First-principles data

When LiTaF3 (P63/mmc) (-0.8% uniaxial strain along [1-100]) is calculated with DFT (PBE), the calculated band gap E_g is 0.00 eV.
When Pt3S2Se4 (Cm, #8) is calculated with r²SCAN+rVV10 (remark: doubtful: it includes the strain energy of another functional's geometry), the formation energy per atom is -0.45 eV/atom.